RPBE on rescaled r²SCAN geometries predicts that N migration by the interstitial mechanism in Mo3Si (Pm-3n) (remark: not checked against measurements) has a migration barrier for 3D diffusion without ZPE correction of 0.65 eV and a ZPE-corrected 3D migration barrier (ZPE from r2SCAN) of 0.62 eV.
r²SCAN+rVV10 predicts that the band of the O-H stretch of weakly hydrogen-bonded OH bonded to Ga and W (one mode per cell) at the reacting site after the step O-WF5* + H2O → O-WF4(OH)* + HF (earlier: WF6 binds at O-H and loses F as HF) on amorphous InGaZnO₄ with 6.9 OH/nm² (computational cell 1.2 nm² in area) (remark: such values missed their lab check in r2SCAN+rVV10; one small patch, and a learned potential made the glass; the product may have lower forms; rough for a hydrogen-bonded group) has a Morse estimate of the anharmonic vibrational wave number of 3462 cm-1.